Calculated properties

gas-phase reaction SiF₄ + PH₃ → PH₂SiF₃ + HF / transition-state theory with Eckart tunneling on PBE0-D3(BJ)//ωB97X-D3(BJ) (remark: the same calculation in ωB97M-V missed its lab check on rates) / decadic logarithm of the reaction rate constant in cm³ per molecule per second at 100 °C in the high-pressure limit -42.9 / decadic logarithm of the reaction rate constant in cm³ per molecule per second at 200 °C in the high-pressure limit -36.6 / decadic logarithm of the reaction rate constant in cm³ per molecule per second at 300 °C in the high-pressure limit -32.4 / decadic logarithm of the reaction rate constant in cm³ per molecule per second at 400 °C in the high-pressure limit -29.4
interstitial fluorine impurity just beneath the (100) face of iridium, F areal density 1.7 nm⁻², energetically preferred site between 2.15 and 4.3 Å deep / rev-vdW-DF2 (remark: this method missed its lab check on pure metals; the real surface reconstructs, unlike this one) / F absorption energy relative to gas-phase HF − ½ H₂ (negative = exothermic) 6.57 eV / energy relative to adsorbed F 6.62 eV
a bilayer of ZrSSe (S-Zr-Se from the bottom) on GaSe sliding from AbbA BcA to AbbA CaB stacking, sites lettered from the bottom, anions in capitals, strained to a common lattice / HSE06-D3(BJ) on r2SCAN+rVV10 geometries (remark: not checked against measurements) / shift in the vacuum electrostatic potential step, Δ(V_above − V_below) 23.4 mV / 2D ferroelectric polarization (half the magnitude of the out-of-plane dipole change per area on switching) 0.103 pC/m
aqueous cleavage of the Si-C bond of Si(OH)2-CH2 in the ring Si(OH)2CH2(SiH2CH2) (a cluster model of SiC or SiCO) by acid hydrolysis with H3O⁺, direct mechanism with no adduct intermediate, 3 additional explicit waters, etchant concentration 1 mol/L / LC-ωPBE-D3(BJ)/SMD//B3LYP-D4 (remark: this method missed its lab check; the change with temperature is unreliable; probably too high, as the hydronium must stay beside the bond) / log10 of the pseudo-first-order Eyring rate constant per bond in s⁻¹ at 80 °C and 1 mol/L etchant -6.1 / log10 of the pseudo-first-order Eyring rate constant per bond in s⁻¹ at 160 °C and 1 mol/L etchant -4.4
elementary step MoCl₄(ads) + Si(ads) → MoCl₃(ads) + SiCl(ads) on Si-terminated Mo₃Si(110) at a precoverage of 8.9 Si nm⁻², in-plane cell area 1.35 nm² / harmonic transition-state theory on rev-vdW-DF2 (remark: this method missed its lab check on clean surfaces' barriers; may be too fast, as any rise to the separated fragments isn't counted) / log10(kf/s⁻¹) at 200 °C, per site at unit coverages 6.6 / log10(kf/s⁻¹) at 300 °C, per site at unit coverages 7.7 / log10(kf/s⁻¹) at 400 °C, per site at unit coverages 8.5
gas-phase abstraction channel Co(tmeda)Cl₂ + O → Co(CH₃N(CH₂)CH₂CH₂N(CH₃)CH₃)Cl₂ + OH, tmeda: tetramethylethylenediamine / PW6B95-D3(BJ)//ωB97X-D3(BJ) (remark: the same calculation in ωB97M-V missed its lab check on transition metals' reaction enthalpies; spin-contaminated) / ΔH of reaction at 298 K -77.1 kJ/mol
4H-carborundum, rhodium interstitial, 4H polytype, charge state +1, S = 1, approximate C_3v symmetry / HSE06 (remark: the ground state is unsure) / total carbon spin population 0.51 electrons / total rhodium spin population 1.11 electrons / total silicon spin population 0.37 electrons
alpha-aluminum(III) oxide, complex of a chlorine-on-oxygen substitution and a gallium-on-aluminum substitution, ground-state configuration in each charge state / HSE06 (remark: not checked against measurements) / lowest principal value of the force dipole tensor at defect charge q = +1, Fermi level at the top of the valence band (positive when it dilates the crystal) 15.1 eV / middle eigenvalue of the elastic dipole tensor, charge state +1, EF at the valence band maximum (positive for lattice expansion) 20.7 eV / P1 in the +1 charge state for EF = Ev (elastic dipole principal values ordered P1 ≥ P2 ≥ P3, positive for dilatation of the crystal) 32.4 eV
Co atom inserted into amorphous SrTiO₃, q = +2, mean over supercells / DD-PBE0 on r2SCAN geometries (remark: not checked against measurements; a learned potential made the glass) / barrier for 10 Å migration out of its deepest site 2.19 eV
the reaction Hf(CH3O)(MeCp)2(CH3)(NH2)* → Hf(CH3O)(MeCp)2(CH3)(NH)* + H* on Hf/N-terminated HfN(100) / optB88-vdW//rev-vdW-DF2 (remark: the same calculation in rev-vdW-DF2 missed its lab check; DFT didn't follow the whole path) / forward barrier Ea,fwd, referenced to the adsorbed reactant 1.16 eV
reaction CH₃CH₂OH* → CH₃CH₂O* + H* on Ru(0001) precovered with 1.3 COD per nm², 1.59 nm² cell, cod: 1,5-cyclooctadiene / optB88-vdW//rev-vdW-DF2 (remark: the same calculation in rev-vdW-DF2 missed its lab check on clean surfaces' barriers) / forward barrier Ea,fwd, referenced to the adsorbed reactant 0.66 eV / activation energy of the reverse reaction from the separately adsorbed products 1.32 eV
amorphous InZnO_x (In/Zn = 1/5), In atom (neighbours O at 2.11, 2.12, 2.12, 2.22 and 2.25 Å; nearest metal Zn at 3.07 Å; 3.85 Å from the defect) at an O vacancy holding one H (charge 0; as H on metal; the missing O was bonded to 1 In and 3 Zn; nearest metals Zn at 1.7 Å, Zn at 2.0 Å, Zn at 2.2 Å, In at 2.7 Å and Zn at 3.2 Å) / LAK on r2SCAN geometries (remark: a learned potential made the glass) / s-projected atomic spin population (PAW sphere) 0.002 electrons / α minus β p-electron population in the atom's PAW sphere 0.003 electrons / d-projected spin population within the atomic PAW sphere 0.001 electrons
nickel monosilicide (Pnma), freestanding 1.28-nm-thick (100)-oriented thin film, 20-atomic-layer slab, both surfaces Si-terminated, unrelaxed spacing of 0.87 Å to the subsurface Ni layer, ordered Cl adlayer (5.4 atoms/nm²) on the top surface, T = 300 K, transport along [001] / r2SCAN (remark: not checked against measurements) / ballistic-limit G/W (chemical potential shift Δμ = -0.2 eV) 5.57 G₀/nm / ballistic-limit G/W (chemical potential shift Δμ = -0.1 eV) 5.02 G₀/nm / ballistic-limit G/W (chemical potential shift Δμ = +0.1 eV) 5.39 G₀/nm / ballistic-limit G/W (chemical potential shift Δμ = +0.2 eV) 6.40 G₀/nm
SiO₂ on Si₀.₇₅Ge₀.₂₅(110) biaxially strained to the Si lattice constant, O atom (bonded to 2 Si at 1.60 Å with an angle of 122°; 4.0 Å from the defect's centre; 2.6 Å into the amorphous SiO2 from the interface) at a Si dangling bond (backed by three Si, a centre of the Pb family) with N in place of the Si (charge 0; 1.2 Å into the Si0.75Ge0.25 from the interface) in a stack / r2SCAN ΔSCF on HSE06 geometries (remark: atoms' shifts narrowly missed their lab check; one small model of the interface) / O 1s core-level shift with respect to the mean binding energy in the interior of a-SiO₂ without the defect -0.52 eV
hydroxylated (1̄11) surface of monoclinic ZrO₂ with 4.5 bridging OH groups per nm², band of the Zr-O stretch of OH bonded to Zr (one mode per cell) at the reacting site after the step O-HfCl3* + H2O → O-HfCl2(OH)* + HCl (earlier: HfCl4 binds at O-H and loses Cl as HCl), in-plane cell area of 1.3 nm² / rev-vdW-DF2 (remark: not checked against measurements; the product may have lower forms; less sure, as it couples to atoms that were held) / infrared intensity I⊥ (per cell, field perpendicular to the surface plane) 45 km/mol
diamond(111):H at one monolayer, one H bonded to each outermost C atom, etch step (*C)3CH + CF3(g) → (*C)3C• + CHF3(g) (CF3• taking H), simulation cell of 0.88 nm² / HSE06-D3(BJ)//r2SCAN+rVV10 with a CCSD(T) cluster correction (remark: this method missed its lab check on barriers; semilocal DFT tends to lower or remove radicals' barriers) / energy barrier from the adsorbed reactants to the transition state 0.43 eV / ΔETS vs. isolated reactants 0.29 eV / reverse barrier from the adsorbed products 0.78 eV / overall energy barrier (largest increase from any state to a subsequent one, including desorption) 0.43 eV
solid Er2(C2H12B2N)6 (C2H12B2N has SMILES [BH3-][N+]([BH3-])(C)C), molecular crystal, space group Pna21, 4 formula units per primitive cell, an ordered model of a disordered crystal / rev-vdW-DF2 / mean Er–B bond distance 2.700 Å / minimum intermolecular C–H distance 2.66 Å / shortest intermolecular d(H···H) 2.13 Å / minimum intermolecular B–H distance 2.95 Å
HfZrO4 (Pc), interstitial N, net spin 0 μB at charge +1 and 1 μB at charge 0 / HISS (remark: this method missed its lab check) / ε(+/0) − Ev 2.74 eV / Ec − ε(+/0) 3.76 eV
AlCl₃I* → AlCl₃* + I* step on a η2-CuAl(001) slab with Al/Cu termination, Miller indices referred to axes b < c < a / harmonic transition-state theory on rev-vdW-DF2 (remark: this method missed its lab check on barriers) / log10 k_fwd (s⁻¹) at 200 °C 11.4 / log10 k_fwd (s⁻¹) at 300 °C 11.5 / log10 k_fwd (s⁻¹) at 400 °C 11.6 / log10(k_rev/s⁻¹) at 300 °C, per site at unit coverages 8.1
excess helium atom in a-Ti₃₇Al₂₇C₃₆, average over simulation cells, zero-point energy not included / PBEsol on rescaled r2SCAN geometries (remark: not checked against measurements; a site's energy may be too low, if the glass itself settled; a cell of the glass isn't fully settled; a most stable site has a host atom moved to another place, and a lower one may have been missed; a learned potential made the glass) / Es at the lowest-energy site per atom, relative to gas-phase He 1.37 eV
Mg- and Nb-codoped o-ZrO₂ (Pca2₁), Mg at 6.25% and Nb at 12.5% of the cation sublattice, cell and ions relaxed to zero stress, single Zr₂₆Nb₄Mg₂O₆₄ SQS cell, single-domain state, 1 along the long axis, 3 along P measured from the fluorite phase / PBEsol (remark: not checked against measurements) / elastic stiffness constant C44 74 GPa / elastic stiffness constant C55 74 GPa / elastic stiffness constant C66 110 GPa
α-cristobalite SiO₂(101) with a single-silanol surface concentration of 4.9 × 10¹⁴ cm⁻², reaction B-O-H* + ZnEt2 → B-O-ZnEt* + C2H6 (next cycle's ligand exchange; following O-H* + BCl3 → O-BCl2* + HCl and then O-BCl2* + H2O → O-BCl(OH)* + HCl and then O-BCl(OH)* + H2O → O-B(OH)2* + HCl; the grafted B is bonded to one O of the surface), in-plane supercell area of 1.63 nm² / r2SCAN+rVV10 (remark: not checked against measurements) / E_ads before reaction (negative = bound) -0.71 eV / energy of the separated products relative to the separated reactants -1.54 eV / ΔE from infinitely separated reactants to infinitely separated products for the best of the sites tested -1.64 eV / energy change on going from infinitely separated reactants to surface-bound products, before any desorb -1.74 eV / desorption energy of the gas-phase product 0.19 eV
uncovered (110) face of molybdenum, band of the O-C stretch of CH3 bonded to O (one mode per cell) at the reacting site before the step OMe* → O* + CH3* (earlier: OMe is adsorbed alone), in-plane cell area of 1.1 nm² / rev-vdW-DF2 (remark: not checked against measurements) / infrared intensity I⊥ (per cell, field perpendicular to the surface plane) 44 km/mol
uncovered AlN (101̄0) crystal face, etch step CCl4(g) → CCl3 (on 2 Al) + Cl (on 1 Al), where the CCl3 is held only through its Cl, with no bond from its C to the surface (CCl4 breaking its C-Cl bond), simulation cell of 0.93 nm² / r2SCAN+rVV10 (remark: not checked against measurements; a far lower form of the product probably exists) / product energy minus the sum of the isolated reactant energies -1.45 eV